Relaxed structures from a DFT study of an In vacancy near the interface of Al2O3 on In-terminated InP(001)

They can include metastable forms and reference structures, such as a clean host or a free molecule. Learned potentials proposed many of the starting structures, and made any amorphous part.

A periodic cell (Al58H2In55O98P48, charge -1), relaxed in r2SCAN:
261
Lattice="11.8136 0 0 0 11.8136 0 0.3338 0.4991 31.6408" pbc="T T T"
In 6.454 5.724 0.005
In 0.508 0.147 0.076
O 7.881 10.857 0.11
In 8.986 3.066 0.153
In 2.759 3.319 0.239
In 11.508 6.3 0.17
In 6.057 0.054 0.425
In 8.916 9.234 0.905
In 2.926 9.1 0.994
P 4.505 4.78 1.54
P 7.394 1.8 1.692
P 10.272 4.664 1.698
P 1.524 1.732 1.824
P 1.341 7.43 1.839
P 7.292 7.506 1.758
P 10.63 10.799 1.847
P 4.529 10.662 2.032
In 5.871 3.294 3.143
In 8.943 0.322 3.197
In 11.796 3.209 3.2
In 3.038 6.089 3.221
In 8.819 6.11 3.255
In 11.835 9.13 3.315
In 2.947 0.343 3.398
In 5.949 9.009 3.371
P 4.509 1.805 4.739
P 10.329 1.792 4.748
P 1.514 4.643 4.683
P 7.344 4.664 4.735
P 10.326 7.607 4.704
P 7.474 10.594 4.674
P 4.386 7.604 4.777
P 1.514 10.578 4.797
In 5.966 0.247 6.175
In 11.797 0.265 6.211
In 2.971 3.212 6.228
In 8.84 3.224 6.236
In 5.897 6.141 6.241
In 11.84 6.141 6.168
In 8.887 9.108 6.207
In 2.956 9.106 6.287
P 1.466 1.748 7.67
P 7.388 1.728 7.7
P 4.427 4.678 7.719
P 10.337 4.71 7.67
P 1.458 7.605 7.695
P 7.38 7.651 7.67
P 4.464 10.613 7.668
P 10.339 10.583 7.691
In 2.953 0.27 9.14
In 8.868 0.254 9.181
In 5.919 3.209 9.204
In 11.801 3.228 9.168
In 2.924 6.13 9.197
In 8.851 6.179 9.165
In 5.895 9.11 9.168
In 11.791 9.082 9.183
P 10.354 1.729 10.639
P 4.395 1.752 10.627
P 4.422 7.61 10.624
P 1.46 10.602 10.575
P 7.362 10.596 10.625
P 1.455 4.667 10.678
P 7.386 4.723 10.669
P 10.325 7.602 10.68
In 2.898 9.09 12.04
In 5.866 0.267 12.088
In 11.896 0.29 12.141
In 8.876 3.209 12.106
In 8.818 9.11 12.106
In 2.877 3.127 12.192
In 5.827 6.136 12.194
In 11.823 6.139 12.203
P 7.301 1.833 13.518
P 4.367 10.569 13.486
P 10.263 10.653 13.517
P 1.417 7.734 13.586
P 7.336 7.66 13.603
P 1.31 1.842 13.69
P 4.268 4.722 13.659
P 10.284 4.669 13.735
In 2.849 0.258 14.883
In 8.893 0.458 14.939
In 11.565 9.059 15.026
In 5.907 9.259 15.013
In 5.788 3.239 15.051
In 8.84 6.258 15.141
In 2.559 6.042 15.218
P 11.398 3.783 15.499
P 4.558 1.434 16.404
P 10.578 1.872 16.361
H 10.698 4.62 16.433
P 4.534 7.591 16.385
P 1.302 10.629 16.383
P 7.305 10.89 16.438
P 7.348 4.645 16.629
P 10.438 7.51 16.689
In 2.824 8.976 17.496
In 8.809 9.183 17.479
In 8.59 2.648 17.664
In 3.045 2.888 17.719
In 6.244 6.541 17.93
In 1.932 5.427 18.06
In 5.98 0.317 18.391
O 1.505 7.513 18.358
O 7.321 8.136 18.592
In 1.142 11.627 18.702
O 1.603 1.807 18.906
O 7.749 1.383 19.106
O 4.59 3.209 19.185
O 2.756 10.275 19.186
O 8.627 10.249 19.379
O 3.485 5.901 19.636
O 4.351 0.643 19.786
Al 0.821 8.134 19.808
O 5.648 10.203 19.831
O 0.798 4.544 19.853
O 11.227 9.164 19.943
Al 7.163 9.298 19.913
Al 4.742 4.725 19.982
O 6.131 5.825 19.956
Al 1.162 2.844 20.24
Al 10.096 10.632 20.333
Al 4.021 10.798 20.313
O 11.654 11.596 20.308
Al 4.415 2.176 20.76
Al 7.977 1.394 20.922
O 11.777 6.995 20.877
O 11.429 2.432 20.991
O 2.248 8.256 20.951
Al 3.14 6.769 21.11
O 6.276 2.13 21.156
O 2.646 2.892 21.242
O 9.553 0.467 21.307
Al 0.476 5.425 21.328
O 7.17 8.239 21.394
Al 6.234 6.705 21.522
O 8.551 3.068 21.631
O 4.807 4 21.603
Al 10.854 8.378 21.628
O 9.529 9.645 21.723
Al 11.391 0.769 21.836
O 3.178 10.598 21.948
Al 10.272 3.224 22.107
Al 6.717 3.653 22.124
O 2.155 5.603 22.069
O 4.565 6.909 22.109
O 7.328 11.917 22.125
O 10.913 4.873 22.334
O 4.29 1.102 22.371
O 6.939 5.432 22.549
Al 2.13 9.215 22.488
O 1.259 0.888 22.572
Al 3.089 4.047 22.58
O 9.771 7.397 22.672
Al 8.389 8.605 22.735
O 0.323 9.105 22.667
Al 5.976 1.038 22.805
Al 8.954 11.485 22.997
Al 2.855 12.062 23.03
O 10.832 11.495 23.273
O 10.983 2.304 23.443
O 6.511 2.666 23.575
Al 10.234 5.987 23.6
O 1.606 3.726 23.749
O 2.835 8.081 23.702
O 4.139 4.741 23.866
O 8.488 9.998 23.922
Al 1.056 2.032 23.964
Al 3.786 6.551 23.955
Al 11.799 10.263 23.999
O 8.809 1.118 24.133
O 7.546 7.713 24.062
Al 7.228 6.007 24.243
O 1.817 10.366 24.201
O 8.923 5.185 24.434
O 6.146 0.42 24.585
O 2.787 1.231 24.552
O 11.688 6.347 24.565
Al 7.316 1.728 24.802
Al 1.157 5.095 24.856
O 5.264 6.831 24.866
Al 10.276 1.627 25.077
Al 2.392 8.965 25.181
Al 8.136 8.959 25.333
O 12.062 1.428 25.415
Al 5.022 4.579 25.387
O 6.766 4.773 25.424
O 2.586 5.959 25.365
O 10.988 9.572 25.402
O 6.333 9.572 25.61
O 9.42 7.605 25.768
Al 8.498 4.129 25.898
Al 11.34 7.768 25.851
O 10.19 3.317 25.967
Al 5.389 8.159 26.048
Al 3.683 1.409 26.069
O 4.597 2.981 26.128
Al 6.067 11.25 26.062
O 7.798 2.503 26.25
O 1.234 8.318 26.325
O 3.709 8.755 26.312
O 1.029 4.281 26.443
O 9.714 0.47 26.482
O 4.555 11.824 26.746
O 8.575 9.737 26.92
Al 10.256 10.527 26.88
Al 0.747 0.981 27.003
O 4.484 5.337 27.008
Al 2.607 5.095 27.136
Al 11.398 3.594 27.235
O 11.093 6.545 27.186
Al 9.326 6.654 27.244
O 6.564 7.459 27.238
O 12.057 11.178 27.233
O 2.384 1.454 27.315
O 8.653 5.052 27.437
O 6.924 12.095 27.41
Al 8.414 1.294 27.59
Al 2.585 8.105 27.706
Al 4.807 3.653 27.888
O 11.527 2.001 28.042
O 1.919 6.444 28.087
Al 5.551 6.336 28.257
Al 7.658 8.867 28.271
O 3.067 3.809 28.371
O 10.81 9.432 28.418
O 4.152 7.572 28.498
Al 5.377 12.176 28.532
O 4.881 2.083 28.619
O 6.16 4.633 28.626
Al 12.084 6.147 28.554
O 6.092 9.692 28.637
O 8.841 7.48 28.67
O 8.572 2.687 28.757
O 11.671 4.442 28.811
O 2 9.536 28.826
Al 0.405 10.377 28.771
Al 3.062 1.937 28.95
Al 7.888 4.266 28.905
O 9.209 12.132 29.035
O 3.683 11.957 29.34
Al 10.653 1.239 29.418
Al 5.158 8.562 29.563
Al 10.016 8.41 29.684
O 11.475 7.124 29.805
O 8.48 9.555 29.774
O 6.097 7.093 29.921
O 11.79 11.726 29.89
Al 3.014 10.51 29.96
Al 8.037 11.222 29.997
O 6.44 12.044 30.012
O 1.731 2.169 30.141
Al 0.562 3.51 30.177
O 8.121 4.851 30.607
O 10.906 2.501 30.723
O 4.154 9.373 30.706
H 4.268 2.984 30.881
O 1.278 4.761 31.19
O 10.373 8.449 31.436
O 2.093 10.839 31.411

A periodic cell (Al58H2In55O98P48, charge -1), relaxed in r2SCAN:
261
Lattice="11.8136 0 0 0 11.8136 0 0.3338 0.4991 31.6408" pbc="T T T"
In 6.451 5.715 0.006
In 0.503 0.148 0.073
In 8.98 3.054 0.146
O 7.857 10.849 0.112
In 2.75 3.309 0.239
In 11.506 6.283 0.169
In 6.037 0.054 0.416
In 8.897 9.222 0.886
In 2.914 9.098 0.989
P 4.486 4.784 1.536
P 7.374 1.8 1.683
P 10.251 4.66 1.695
P 1.499 1.735 1.826
P 1.325 7.433 1.835
P 7.27 7.504 1.758
P 10.606 10.795 1.834
P 4.509 10.668 2.029
In 5.848 3.293 3.133
In 8.917 0.317 3.183
In 11.763 3.208 3.199
In 3.016 6.092 3.215
In 8.797 6.108 3.249
In 11.81 9.13 3.302
In 2.921 0.343 3.392
In 5.924 9.011 3.364
P 4.478 1.812 4.729
P 10.288 1.793 4.745
P 1.478 4.654 4.673
P 7.314 4.667 4.728
P 10.298 7.613 4.697
P 7.441 10.602 4.668
P 4.355 7.614 4.774
P 1.481 10.583 4.788
In 5.926 0.251 6.165
In 11.756 0.265 6.198
In 2.931 3.221 6.205
In 8.793 3.22 6.236
In 5.867 6.147 6.229
In 11.807 6.15 6.162
In 8.853 9.113 6.193
In 2.923 9.119 6.28
P 1.432 1.752 7.647
P 7.325 1.734 7.706
P 4.378 4.69 7.696
P 10.295 4.715 7.657
P 1.419 7.627 7.691
P 7.338 7.667 7.656
P 4.422 10.63 7.671
P 10.293 10.592 7.683
In 2.901 0.285 9.135
In 11.758 3.219 9.134
In 8.8 6.181 9.143
In 8.806 0.248 9.172
In 5.826 3.208 9.197
In 2.907 6.166 9.176
In 5.86 9.126 9.163
In 11.744 9.098 9.177
P 10.283 1.755 10.601
P 1.41 4.694 10.62
P 7.287 4.747 10.616
P 4.385 7.643 10.629
P 1.405 10.63 10.58
P 7.311 10.6 10.643
P 4.311 1.759 10.669
P 10.27 7.61 10.656
In 8.788 3.26 12.046
In 2.855 9.122 12.038
In 5.828 0.288 12.118
In 11.728 0.253 12.103
In 11.803 6.169 12.148
In 8.769 9.091 12.115
In 2.858 3.274 12.176
In 5.801 6.166 12.196
P 7.298 1.83 13.515
P 4.304 10.6 13.513
P 10.185 10.631 13.548
P 10.338 4.589 13.637
P 7.37 7.596 13.641
P 1.396 7.734 13.561
P 1.251 1.836 13.657
P 4.253 4.765 13.686
P 10.958 2.51 14.312
In 2.839 0.252 15.035
In 8.789 0.4 15.032
In 5.805 3.254 15.03
In 11.542 9.039 15.002
In 5.862 9.202 15.007
In 2.519 6.066 15.241
In 8.91 6.145 15.201
P 10.532 1.772 16.333
P 4.585 1.472 16.413
P 4.529 7.547 16.413
P 1.272 10.594 16.413
P 7.226 10.809 16.471
P 7.368 4.585 16.603
P 10.472 7.489 16.694
In 2.851 8.967 17.52
In 8.815 9.152 17.483
In 3.083 2.907 17.75
In 6.308 6.493 17.907
In 8.906 2.999 17.992
In 1.929 5.417 18.089
In 6.08 0.403 18.407
O 1.522 7.508 18.37
O 7.338 8.108 18.598
In 1.169 11.623 18.726
O 1.628 1.805 18.907
O 7.842 1.428 19.095
O 4.632 3.21 19.192
H 9.712 3.908 19.221
O 2.795 10.289 19.184
O 8.65 10.23 19.374
O 3.501 5.894 19.644
O 4.41 0.648 19.775
Al 0.836 8.124 19.82
O 0.837 4.54 19.873
O 11.245 9.156 19.948
Al 7.18 9.28 19.915
O 5.676 10.181 19.863
Al 4.767 4.727 19.992
O 6.156 5.819 19.953
Al 1.187 2.837 20.25
Al 10.113 10.626 20.335
Al 4.069 10.803 20.311
O 11.678 11.584 20.318
Al 4.451 2.175 20.766
Al 8.016 1.4 20.914
O 11.798 6.99 20.892
O 11.468 2.42 21.011
O 2.27 8.256 20.952
Al 3.162 6.768 21.115
O 6.307 2.127 21.154
O 2.676 2.882 21.244
O 9.583 0.46 21.311
Al 0.498 5.42 21.343
O 7.202 8.223 21.398
Al 6.261 6.695 21.519
O 4.831 3.994 21.61
Al 10.874 8.376 21.637
O 8.567 3.049 21.69
O 9.549 9.643 21.728
Al 11.414 0.761 21.845
O 3.201 10.601 21.943
Al 10.295 3.219 22.105
Al 6.755 3.643 22.135
O 2.18 5.604 22.081
O 4.591 6.902 22.109
O 7.357 11.916 22.122
O 10.938 4.867 22.346
O 4.318 1.094 22.366
Al 2.155 9.218 22.486
O 1.281 0.879 22.579
Al 3.115 4.041 22.582
O 6.963 5.426 22.554
O 9.793 7.397 22.684
Al 8.408 8.6 22.74
O 0.346 9.105 22.67
Al 6.005 1.031 22.801
Al 8.974 11.482 22.998
Al 2.881 12.062 23.028
O 10.852 11.493 23.285
O 11.003 2.301 23.45
O 6.518 2.658 23.584
Al 10.253 5.982 23.604
O 1.626 3.721 23.75
O 2.859 8.08 23.7
O 4.157 4.737 23.87
O 8.505 9.995 23.926
Al 1.072 2.029 23.965
Al 3.805 6.547 23.95
Al 11.822 10.261 24.004
O 8.826 1.109 24.143
O 7.561 7.711 24.068
Al 7.249 6.004 24.244
O 1.839 10.362 24.206
O 8.942 5.187 24.444
O 6.165 0.411 24.585
O 2.81 1.232 24.55
O 11.706 6.346 24.57
Al 7.332 1.722 24.805
Al 1.175 5.091 24.854
O 5.278 6.825 24.871
Al 10.295 1.623 25.078
Al 2.411 8.959 25.18
Al 8.151 8.958 25.336
O 12.081 1.427 25.42
Al 5.04 4.583 25.39
O 6.784 4.773 25.428
O 2.602 5.957 25.366
O 11.006 9.571 25.406
O 6.347 9.569 25.616
O 9.435 7.607 25.773
Al 8.513 4.125 25.9
Al 11.356 7.766 25.852
O 10.202 3.313 25.97
Al 5.405 8.154 26.048
Al 3.697 1.413 26.069
O 4.61 2.985 26.134
Al 6.08 11.249 26.062
O 7.809 2.5 26.255
O 1.251 8.315 26.326
O 3.726 8.752 26.315
O 1.043 4.281 26.444
O 9.731 0.47 26.493
O 4.569 11.828 26.75
O 8.589 9.736 26.925
Al 10.27 10.524 26.881
Al 0.761 0.98 27.008
O 4.497 5.34 27.013
Al 2.62 5.098 27.135
Al 11.412 3.593 27.234
O 11.107 6.545 27.189
Al 9.34 6.652 27.245
O 6.575 7.459 27.245
O 12.072 11.177 27.236
O 2.398 1.459 27.317
O 8.667 5.051 27.439
O 6.935 12.093 27.413
Al 8.424 1.293 27.592
Al 2.598 8.106 27.707
Al 4.817 3.657 27.89
O 11.541 2.002 28.049
O 1.933 6.444 28.09
Al 5.56 6.337 28.261
Al 7.672 8.863 28.275
O 3.077 3.814 28.377
O 10.822 9.431 28.423
O 4.163 7.575 28.505
Al 5.382 12.184 28.527
O 4.889 2.089 28.625
O 6.172 4.634 28.629
Al 12.098 6.148 28.554
O 8.854 7.476 28.673
O 6.113 9.691 28.654
O 8.589 2.687 28.763
O 11.678 4.444 28.81
O 2.012 9.537 28.827
Al 0.416 10.377 28.773
Al 7.898 4.265 28.904
Al 3.07 1.943 28.951
O 9.208 12.131 29.043
O 3.689 11.962 29.341
Al 10.652 1.239 29.415
Al 5.169 8.563 29.57
Al 10.029 8.405 29.686
O 11.493 7.128 29.806
O 8.496 9.552 29.783
O 6.104 7.091 29.926
O 11.793 11.727 29.889
Al 3.023 10.514 29.959
Al 8.03 11.217 29.994
O 6.438 12.049 30.008
O 1.74 2.175 30.146
Al 0.562 3.508 30.174
O 8.123 4.849 30.608
O 10.909 2.498 30.724
O 4.162 9.378 30.711
H 4.275 2.965 30.906
O 1.271 4.759 31.194
O 10.365 8.425 31.443
O 2.093 10.842 31.406

A periodic cell (Al58H2In55O98P48, charge +1), relaxed in HSE06:
261
Lattice="11.8136 0 0 0 11.8136 0 0.3338 0.4991 31.6408" pbc="T T T"
In 6.429 5.713 0.01
In 0.508 0.148 0.06
O 7.881 10.836 0.092
In 8.986 3.079 0.162
In 2.74 3.336 0.235
In 11.5 6.319 0.169
In 6.083 0.04 0.429
In 8.925 9.237 0.893
In 2.93 9.112 0.977
P 4.521 4.752 1.578
P 7.425 1.78 1.713
P 10.301 4.663 1.709
P 1.541 1.724 1.825
P 7.324 7.49 1.775
P 1.367 7.431 1.85
P 10.64 10.786 1.866
P 4.555 10.644 2.039
In 8.975 0.317 3.22
In 11.834 3.212 3.203
In 5.913 3.278 3.156
In 3.074 6.096 3.229
In 8.859 6.106 3.261
In 0.052 9.126 3.319
In 2.985 0.344 3.383
In 5.984 8.999 3.371
P 1.559 4.646 4.71
P 10.373 7.597 4.73
P 7.504 10.582 4.707
P 4.548 1.789 4.756
P 10.377 1.79 4.769
P 7.397 4.651 4.753
P 4.436 7.598 4.807
P 1.559 10.578 4.8
In 6.004 0.242 6.189
In 11.851 0.261 6.204
In 3.029 3.211 6.229
In 8.895 3.224 6.249
In 5.969 6.14 6.241
In 0.089 6.153 6.184
In 8.939 9.101 6.213
In 3.013 9.123 6.282
P 1.538 1.724 7.686
P 7.448 1.71 7.726
P 4.512 4.664 7.734
P 10.41 4.705 7.698
P 1.519 7.642 7.73
P 7.451 7.638 7.706
P 4.514 10.608 7.718
P 10.401 10.577 7.707
In 11.876 3.201 9.147
In 8.92 0.221 9.183
In 2.999 0.258 9.173
In 5.994 3.193 9.214
In 3.037 6.168 9.151
In 8.958 6.193 9.182
In 5.982 9.117 9.179
In 11.857 9.12 9.216
P 10.429 1.697 10.641
P 1.539 4.704 10.612
P 4.473 1.719 10.67
P 7.536 4.673 10.674
P 4.515 7.617 10.653
P 10.392 7.654 10.744
P 1.494 10.642 10.703
P 7.452 10.568 10.69
In 5.978 0.257 12.13
In 8.996 3.15 12.14
In 3.017 3.261 12.074
In 6.053 6.167 12.105
In 11.936 6.161 12.132
In 2.985 9.095 12.056
In 11.795 0.253 12.237
In 8.917 9.151 12.233
P 4.543 4.678 13.534
P 4.441 10.547 13.518
P 7.452 1.754 13.572
P 1.518 7.689 13.631
P 1.451 1.932 13.658
P 10.669 4.514 13.695
P 7.533 7.537 13.686
P 10.269 10.696 13.798
In 3.053 6.135 14.936
P 11.914 3.139 15.009
In 5.977 3.213 15.048
In 5.917 9.067 15.01
In 2.988 12.044 14.983
In 11.712 9.043 15.107
In 8.985 5.921 15.16
In 8.826 0.505 15.346
P 1.564 4.408 16.187
P 4.707 1.426 16.396
P 1.377 10.676 16.437
P 4.554 7.476 16.526
P 7.232 10.645 16.471
P 7.541 4.438 16.671
P 10.468 7.376 16.675
In 8.982 2.267 17.605
In 3.048 2.759 17.613
In 2.853 8.954 17.571
In 8.814 9.056 17.574
In 0.422 5.82 17.989
In 6.403 6.326 17.955
H 10.282 3.083 18.419
O 1.355 7.668 18.356
In 6.052 12.045 18.438
O 7.298 8.037 18.62
O 1.509 1.914 18.773
In 1.164 11.665 18.781
O 7.769 1.269 19.09
O 4.362 3.301 19.105
O 2.739 10.278 19.225
O 8.606 10.18 19.374
O 3.388 5.991 19.627
O 4.318 0.663 19.727
O 0.613 4.622 19.763
O 5.636 10.207 19.833
Al 0.833 8.274 19.887
Al 7.126 9.244 19.925
Al 4.563 4.789 19.963
O 6.063 5.757 19.952
O 11.2 9.239 19.964
Al 1.066 2.911 20.165
Al 4.018 10.832 20.345
O 11.613 11.669 20.283
Al 10.05 10.669 20.362
Al 4.357 2.217 20.717
O 11.726 7.033 20.797
Al 7.942 1.406 20.895
O 11.392 2.467 20.973
O 2.232 8.306 20.992
O 6.231 2.17 21.061
Al 3.079 6.783 21.11
O 2.529 2.932 21.172
O 9.516 0.459 21.298
Al 0.405 5.468 21.322
O 7.111 8.199 21.393
O 4.7 3.977 21.547
Al 6.163 6.668 21.514
O 8.51 3.063 21.61
Al 10.797 8.397 21.63
O 9.459 9.634 21.708
Al 11.344 0.817 21.871
O 2.063 5.608 22.037
O 3.167 10.625 21.963
Al 10.222 3.244 22.088
Al 6.684 3.648 22.074
O 4.509 6.893 22.113
O 7.279 11.946 22.095
O 4.247 1.139 22.307
O 10.859 4.896 22.32
O 6.883 5.409 22.533
Al 2.107 9.247 22.542
O 1.227 0.894 22.566
Al 3.013 4.057 22.552
O 0.285 9.101 22.648
O 9.735 7.395 22.659
Al 8.336 8.586 22.737
Al 5.929 1.05 22.782
Al 8.904 11.483 22.994
Al 2.832 12.103 23.009
O 10.791 11.474 23.249
O 10.938 2.273 23.393
O 6.475 2.651 23.516
Al 10.187 6.001 23.62
O 1.557 3.728 23.735
O 2.807 8.074 23.709
O 4.087 4.741 23.833
O 8.433 9.987 23.905
Al 1.026 2.034 23.96
Al 3.755 6.548 23.956
Al 11.753 10.249 23.993
O 8.772 1.111 24.116
O 7.508 7.694 24.06
Al 7.184 5.986 24.232
O 1.771 10.33 24.191
O 8.877 5.175 24.421
O 2.763 1.236 24.534
O 6.102 0.423 24.558
O 11.653 6.346 24.562
Al 7.275 1.731 24.769
Al 1.123 5.096 24.856
O 5.23 6.809 24.872
Al 10.229 1.626 25.076
Al 2.355 8.943 25.194
Al 8.101 8.95 25.332
O 12.019 1.432 25.395
Al 4.966 4.602 25.375
O 6.719 4.75 25.4
O 2.559 5.947 25.358
O 10.954 9.564 25.398
O 6.299 9.567 25.611
O 9.39 7.591 25.755
O 10.158 3.319 25.949
Al 8.457 4.122 25.894
Al 11.307 7.766 25.861
Al 6.033 11.255 26.048
Al 3.652 1.42 26.064
O 4.549 2.997 26.113
Al 5.359 8.149 26.056
O 7.771 2.49 26.215
O 1.199 8.31 26.334
O 3.677 8.742 26.312
O 0.991 4.285 26.434
O 9.682 0.466 26.468
O 4.53 11.839 26.731
O 8.553 9.726 26.91
Al 10.227 10.525 26.88
Al 0.705 0.987 26.989
O 4.448 5.341 27.012
Al 2.572 5.091 27.136
Al 11.362 3.599 27.228
O 11.056 6.542 27.188
Al 9.29 6.649 27.24
O 6.534 7.454 27.243
O 12.018 11.186 27.226
O 2.345 1.448 27.297
O 8.612 5.05 27.428
O 6.893 12.093 27.4
Al 8.384 1.292 27.575
Al 2.56 8.102 27.715
Al 4.769 3.66 27.875
O 11.493 2.006 28.031
O 1.891 6.443 28.086
Al 5.52 6.333 28.263
Al 7.643 8.863 28.27
O 3.028 3.802 28.355
O 10.794 9.431 28.41
Al 12.056 6.145 28.55
O 4.129 7.576 28.501
Al 5.358 12.193 28.53
O 4.845 2.091 28.608
O 6.126 4.633 28.622
O 8.534 2.686 28.728
O 8.821 7.476 28.668
O 6.091 9.683 28.659
O 11.653 4.439 28.804
O 1.973 9.545 28.823
Al 0.38 10.386 28.762
Al 3.029 1.935 28.928
Al 7.85 4.257 28.904
O 9.185 12.137 29.023
O 3.665 11.958 29.322
Al 10.627 1.243 29.411
Al 5.142 8.556 29.564
Al 10.003 8.409 29.674
O 11.456 7.112 29.811
O 8.478 9.552 29.762
O 6.055 7.077 29.941
Al 2.999 10.514 29.947
O 11.767 11.731 29.891
Al 8.015 11.214 29.975
O 6.426 12.055 30.017
O 1.708 2.16 30.137
Al 0.546 3.507 30.168
O 8.085 4.824 30.621
O 10.877 2.511 30.714
O 4.132 9.374 30.697
H 4.248 3.077 30.838
O 1.261 4.745 31.197
O 10.374 8.457 31.427
O 2.099 10.853 31.412
